DFT results

amorphous InGaZnO4, reaction In-O + H2O → In-OH + H-O of one molecule with one In-O bond, at one 2.19 Å bond picked as typical, with the attacked In bonded to 6 O, and the leaving O to 4 In at angles of 108°, 112° and 139° to the bond, in the product by r²SCAN+rVV10 (remark: a learned potential made the glass; other bonds change too; the attacked bond doesn't fully break) => Bader charge on the attacked In atom 1.96 e, net Bader charge on the departing O -1.30 e, Bader charge q of the O from the incoming molecule -1.25 e, Bader charge of the transferred hydrogen 0.61 e